With r2SCAN+rVV10 with HSE06 band edges, we obtain for arsenene monolayer/Cd(10-10) (remark: this method failed a lab check: a barrier's change between two contacts, against spectra) an electron Schottky barrier of 0.618 eV and a hole Schottky barrier of 1.487 eV.

Calculations on substitutional Pt on the Au site at the Au(001)/InP(001) interface (1.43×10¹⁴/cm²) with r²SCAN (remark: an idealized interface; this method failed its lab check on Si and Ge) yield a Φ_Bn of 0.40 eV and a barrier height for hole injection from the contact of 0.63 eV.

Calculations on 4H-SiC with a LuPO4 overlayer with r2SCAN with hybrid band edges (remark: a learned potential made the glass; this method failed a lab check: barrier for electrons) yield a conduction-band offset ΔE_c (barrier for electrons) of 2.913 eV.

Calculations on the TiO2(110) (brookite structure)–Pt(111) interface with r2SCAN+rVV10 with HSE06 band edges yield an electron Schottky barrier of 0.97 eV. As measured, Pt on TiO2 (rutile) has a Schottky barrier for electrons of 0.5 eV (n-type, in air).